Computed values

r²SCAN gives the (100) surface of LuPb2 in I4/mmm (9.6 Å film) a work function of 3.37 eV.
r²SCAN predicts that the (100) surface of MoPd7 in I4/mmm (7.8 Å film) has a work function of 4.88 eV.
r2SCAN+SOC predicts that Sr2GaSbP(0 1 0) in P21/m, monoclinic (6.6-Å-thick slab) has a work function of 3.60 eV.
r²SCAN predicts that RhAg8(0 0 1) in I4/mmm, tetragonal (4.1-Å-thick slab) has a work function of 4.51 eV.
r²SCAN predicts that La4YSe5(1 1 0) in I4/mmm, tetragonal (6.0-Å-thick slab) has a work function of 2.67 eV.
HSE03 gives LaHfNbN3(1 0 0) in P21/m, monoclinic (16.7-Å-thick slab) a work function of 3.10 eV.
HSE gives a (110) slab of YAu2In (around 7 Å in thickness) a work function of 3.83 eV.
GGA-PBEsol predicts that the (100) surface of CoAu8 in I4/mmm (4.3 Å film) (remark: not the ground state) has a work function of 5.23 eV.